DFT results

We ran HSE06 ΔSCF on r²SCAN+rVV10 geometries on a surface Al atom (bonded to 3 O, and to O of the adsorbate; 0.3 Å above the adsorbate-free surface's top heavy atom) beside intact adsorbed acetylacetone (enol) on clean (0001)-oriented α-Al2O3 surface (coverage 0.73 per nm²) (remark: at best metastable, as a reacted form is lower) and found that its core-level Al 2p3/2 binding-energy shift (relative to the substrate's own line) is 0.00 eV. We ran PBEsol ΔSCF on r²SCAN+rVV10 geometries on an Al atom (bonded to 3 C, and to 2 Ru and Al of the surface) of intact adsorbed AlEt3 on bare RuAl(110) (coverage 1.00 per nm²) (remark: its lab check passed, but had no case like this) and found that its core-level Al 2p3/2 binding-energy shift (relative to the substrate's own line) is 0.59 eV. When a surface Al atom (bonded to F and 3 N; 1.6 Å below the surface's top heavy atom; one of 6 alike) of AlN(10-10), with one F on each top Al and one H on each top N is calculated with r²SCAN ΔSCF on r²SCAN+rVV10 geometries (remark: its lab check passed, but had no case like this), the core-level Al 2p3/2 binding-energy shift (relative to the substrate's own line) is 0.28 eV, the initial-state part of the Al 2p3/2 shift (relative to the substrate's own line) is -0.22 eV and the final-state (screening) part of the Al 2p3/2 shift (relative to the substrate's own line) is 0.50 eV. When a surface Al atom (bonded to 6 Ni and 2 Al, and to N of the adsorbate; 0.2 Å above the adsorbate-free surface's top heavy atom; one of 2 alike) beside reacted SiH(NMe2)3 (split into C6H18N3Si (on Al and Ni) and H (on Ni)) on bare NiAl(110) (coverage 1.08 per nm²) is calculated with RPBE ΔSCF on r²SCAN+rVV10 geometries (remark: its lab check passed, but had no case like this; other products may be lower), the core-level Al 2p3/2 binding-energy shift (relative to the substrate's own line) is 0.42 eV. We ran HSE06 ΔSCF on r²SCAN+rVV10 geometries on an Al atom (bonded to 3 C, and to O of the surface) of intact adsorbed Al(iBu)3 on (101) face of alpha-cristobalite SiO2 carrying 4.9 hydroxyls per square nanometre as single silanols (coverage 0.61 per nm²) (remark: not checked against measurements) and found that its core-level Al 2p3/2 binding-energy shift (relative to Al bonded to 3 C in gaseous Al(iBu)3) is -1.06 eV.